three-layer Aurivillius La2Bi2Ti3O12; r²SCAN shifted to the HSE06 gap; static index of refraction (electronic only) 2.30; electronic dielectric constant 5.28; refractive index at a wavelength of 589 nm 2.37; static electronic birefringence 0.026; Δn(589 nm) 0.032; Abbe's number 26
Ca4Mg4O(PO4)4F3 (C2, No. 5); r2SCAN; P 3p PDOS per atom integrated over occupied states 1.0; centre of gravity of the occupied P 3p states with respect to the top of the valence band -4.59 eV; O 2p PDOS per atom integrated over occupied states 5.2; centre of gravity of the occupied O 2p states with respect to the top of the valence band -2.22 eV; F 2p PDOS per atom integrated over occupied states 5.8; centre of gravity of the occupied F 2p states with respect to the top of the valence band -3.50 eV
Na2PtH6 (Fm-3m, No. 225); r2SCAN; B/G 1.44; speed of longitudinal sound waves 3.41 km s⁻¹; speed of sound (transverse waves) 2.05 km s⁻¹; mean sound speed 2.27 km s⁻¹; Debye temperature θD 307 K; κph,min 0.86 W/m·K
LaSc(BO3)2 (R-3, No. 148); r²SCAN shifted to the HSE06 gap; static index of refraction (electronic only) 1.80; electronic dielectric constant 3.23; refractive index at a wavelength of 589 nm 1.82; static electronic birefringence 0.061; Δn(589 nm) 0.063; Abbe's number 53